## Ca2MnBr6 in C2/m
SCAN results
remark: doubtful
electron band mass: 1.94 m0

## Zr5Te6 in P-3m1, Y_{Zr} (site 1 of 4), 1-in-15 replacement
vdW-DF-cx results
remark: doubtful: it includes the strain energy of another functional's geometry
energy of substitution: -0.57 eV

## elpasolite Cs2NaBiF6 in Fm-3m, neutral Cs vacancy, 30-atom cell, from the pure elements
DFT (LDA) results
remark: doubtful: it includes the strain energy of another functional's geometry
energy of formation: 6.13 eV

## ScNbO4(0 1 0) slab in C2/c, 10.5 Å slab
DFT (LDA) results
remark: doubtful: the cells may differ in a second way, such as a distortion that only some of them made, so their differences needn't come from the stated change
ionization potential: 6.87 eV